Within r2SCAN+rVV10, the reaction Al-O + NH3 → Al-NH2 + H-O of one molecule with one Al-O bond in a-Al3O3N (at one 1.86 Å bond picked as typical, with the attacked Al bonded to 5 O and 1 N, and the leaving O to 3 Al at angles of 129° and 140° to the bond, before the molecule comes) (remark: a learned potential made the glass) is found to have a Bader charge on the attacked Al atom of 2.51 e and a leaving O Bader charge of -1.66 e.